Calculated properties

* Zr₃Ir₂Cu (P4/mmm, #123): SevenNet-0 (machine-learned potential) (remark: without LO-TO splitting) highest phonon wavenumber at q = 0 (without LO–TO splitting) 161 1/cm
* Sr₂FePbO₆ (I4/m, #87): CHGNet 0.3.0 (machine-learned potential) (remark: not the ground state; without LO-TO splitting) highest phonon wavenumber at q = 0 (without LO–TO splitting) 521 1/cm
* Re₃ZrS₄Te₄ (R3m, #160): MACE-MPA-0 (machine-learned potential) (remark: without LO-TO splitting) highest phonon wavenumber at q = 0 (without LO–TO splitting) 387 1/cm
* Sn3In2Se6 (P-31m): MACE-MPA-0 (machine-learned potential) (remark: without LO-TO splitting) highest phonon wavenumber at q = 0 (without LO–TO splitting) 151 1/cm
* Au₂CdPbS₃Te (Cm, #8): PBEsol (remark: without LO-TO splitting) highest phonon wavenumber at q = 0 (without LO–TO splitting) 284 1/cm
* MgTaAu₆ (P4/mmm, #123): HSE06 (remark: without LO-TO splitting) highest phonon wavenumber at q = 0 (without LO–TO splitting) 211 1/cm
* In₄Al₃N₂As₅ (R3m, #160): PET-MAD-S 1.6 (machine-learned potential) (remark: without LO-TO splitting) highest phonon wavenumber at q = 0 (without LO–TO splitting) 713 1/cm
* InGa₂AlSb₄ (I4̄, #82): PBEsol (remark: without LO-TO splitting) highest phonon wavenumber at q = 0 (without LO–TO splitting) 299 1/cm
* WPtNi6 (P4/mmm): EAM (force field) (remark: without LO-TO splitting) highest phonon wavenumber at q = 0 (without LO–TO splitting) 301 1/cm
* Au2HgGeS3Se (Cm): PET-OMAD-S (machine-learned potential) (remark: without LO-TO splitting) highest phonon wavenumber at q = 0 (without LO–TO splitting) 367 1/cm
* SrPdF₆ (R3̄, #148): LDA (remark: without LO-TO splitting) highest phonon wavenumber at q = 0 (without LO–TO splitting) 632 1/cm
* CdIrSn₂ (Cmcm, #63): PET-OMat-S (machine-learned potential) (remark: without LO-TO splitting) highest phonon wavenumber at q = 0 (without LO–TO splitting) 174 1/cm
* VCr₅ (Cmmm, #65): PBEsol (remark: without LO-TO splitting) highest phonon wavenumber at q = 0 (without LO–TO splitting) 352 1/cm
* Mg₂Cd₂SSe₃ (P3m1, #156): MACE-MPA-0 (machine-learned potential) (remark: without LO-TO splitting) highest phonon wavenumber at q = 0 (without LO–TO splitting) 335 1/cm
* Y₂Cu₂S₅ (P4₂/m, #84): PBEsol (remark: without LO-TO splitting) highest phonon wavenumber at q = 0 (without LO–TO splitting) 330 1/cm
* Au3PdSn3 (R-3): PET-OMat-S (machine-learned potential) (remark: without LO-TO splitting) highest phonon wavenumber at q = 0 (without LO–TO splitting) 150 1/cm